Calculated properties

ordered Hg₀.₂₅Zn₀.₇₅O (space group Pmn2₁), substitutional Se on the O site (Se_O) (site 2 of 3), 1 in 16; PBEsol; substitution energy 1.8 eV